Calculated properties

crystal & symmetry & case & method & result \\
\hline
AlGaO3 & P2/c, no. 13 & (10-1) facet, slab: large & the study of adsorption in HSE06+D4 (starting from r2SCAN's structures) & adsorption energy of OH by HSE06+D4 1.39 eV \\
SnCs6O & R3m, no. 160 & - & r2SCAN+rVV10 & energy of formation -0.53 eV per atom \\